First-principles data

Y₅Hf₃N₈ (R3̄m), V_Y⁰ center (site 1 of 3), 32-atom cell | r2SCAN | mean radial shift ⟨Δr⟩ of the defect's first neighbours (negative if inward) 0.070 Å | largest displacement of a host atom 0.133 Å
Ir₂RhPt (P4/mmm), Pt_Ir⁰ center, 32-atom cell | r2SCAN | mean radial shift ⟨Δr⟩ of the defect's first neighbours (negative if inward) 0.021 Å | largest displacement of a host atom 0.025 Å
UNi₂P₂ (I4/mmm), V_P⁰ center, 25-atom cell | PBEsol | mean radial shift ⟨Δr⟩ of the defect's first neighbours (negative if inward) -0.102 Å | largest displacement of a host atom 0.108 Å
TiNiC (P6̄2m), Ti_Ni⁰ center, 27-atom cell | r2SCAN | mean radial shift ⟨Δr⟩ of the defect's first neighbours (negative if inward) 0.016 Å | largest displacement of a host atom 0.122 Å
Zn₂GeSi₂O₈ (P1̄), V_O⁰ center (site 4 of 4), 26-atom cell | r2SCAN | mean radial shift ⟨Δr⟩ of the defect's first neighbours (negative if inward) -0.071 Å | largest displacement of a host atom 0.217 Å
Pt2AgGa2 (P4/mbm), neutral Pt-on-Ag antisite, 30-atom cell | r2SCAN | mean radial shift ⟨Δr⟩ of the defect's first neighbours (negative if inward) -0.035 Å | largest displacement of a host atom 0.068 Å
ordered Zr₀.₅Ti₀.₅SiSe (P4mm), V_Ti⁰ center, 48-atom cell | r2SCAN | mean radial shift ⟨Δr⟩ of the defect's first neighbours (negative if inward) 0.005 Å | largest displacement of a host atom 0.095 Å
MgMoF₅ (C2/c), Mg_Mo⁰ center, 28-atom cell | r2SCAN (remark: not the ground state) | mean radial shift ⟨Δr⟩ of the defect's first neighbours (negative if inward) -0.036 Å | largest displacement of a host atom 0.328 Å